Calculated properties

β-trisilicon tetranitride, gallium atom occupying a silicon lattice site, charge 0, spin 1/2, about Cs symmetry, nucleus: Si with 4 N at 1.73 to 1.74 Å, 3.35 Å from the atom with the most spin, mean of 4 alike by r2SCAN on HSE06 geometries (remark: the isotropic part lacks core polarization) => isotropic ²⁹Si hyperfine coupling a 5.13 MHz, axial ²⁹Si hyperfine coupling b (A∥ = a + 2b) -0.48 MHz